r2SCAN+rVV10 predicts that triclinic Ag$_7$NiSb$_8$S$_8$ [P1, No. 1] has a mean atomic volume of 25.6 Å³ per atom.

r²SCAN predicts that rhombohedral Ba$_2$Ca$_2$Al$_{15}$ [R-3m, No. 166] has a net spin moment of 0.00 μB/atom.